{"compound": "(010)-oriented orthorhombic TaNb3O8 surface", "space_group": "Cmmm", "system": "slab thickness = 10.5 Å", "method": "RPBE", "remark": "doubtful: it includes the strain energy of another functional's geometry", "surface energy [J/m2]": 0.81}
{"compound": "trigonal SnSSe", "space_group": "P3m1", "system": "P dopant on a S site (site 2 of 3), 1/12 substitution", "method": "PET-OMat-S+D3(BJ) (machine-learned potential)", "substitution energy [eV]": 1.67}